Computed values

Calculations on a sheet of WTe2 with HSE06@PBE yield an electron affinity of 3.1 eV.
With PBEsol, we obtain for a two-dimensional structure of hafnium tin selenide (HfSn2Se6) an electron affinity of 5.6 eV.
Calculations on a two-dimensional structure of tin selenide (SnSe) (+1.5% in-plane biaxial strain) with PBE yield an electron affinity of 3.5 eV.
With LDA, we obtain for a two-dimensional structure of indium selenide (InSe) an electron affinity of 4.5 eV.
Calculations on a sheet of W2Mo2S5Se3 (+2.4% uniaxial strain in its plane, at right angles to a shortest lattice vector) with PBEsol (remark: doubtful) yield an electron affinity of 3.7 eV.
Calculations on a two-dimensional structure of GeSb2STe3 with r²SCAN (remark: doubtful) yield an electron affinity of 4.5 eV.
Calculations on a two-dimensional structure of tin chloride (SnCl2) (in the PbCl2 lattice) with PBEsol yield an electron affinity of 4.5 eV.
Calculations on a two-dimensional structure of Sn2HfSSe5 with PBE (remark: doubtful) yield an electron affinity of 5.6 eV.
Calculations on a two-dimensional structure of Ba3ICl5 (in the Pb3ICl5 lattice) with HSE06@PBE (remark: doubtful) yield an electron affinity of 2.8 eV.
With r²SCAN, we obtain for a two-dimensional structure of BiSbBr6 an electron affinity of 4.1 eV.
With PBE, we obtain for a two-dimensional structure of Bi2SeTe2 (-2% in-plane uniaxial strain perpendicular to the shortest lattice vector) (remark: doubtful) an electron affinity of 4.8 eV.
With WC, we obtain for a two-dimensional structure of InSbSeTe2 (in the BiSbSeTe2 lattice) (remark: doubtful) an electron affinity of 4.9 eV.